DFT results

A neutral W-on-Mo antisite in Ta2WMo [Fm-3m] (32-atom cell, from the pure elements) was studied in rMS-RPBEl (remark: doubtful: it includes the strain energy of another functional's geometry), where its energy of formation equals 0.17 eV.
Within r²SCAN, the neutral Mg vacancy in MgLaRh4 [F-43m] (24-atom cell, μ_i = μ_i(pure element)) is found to have an energy of formation of 1.53 eV.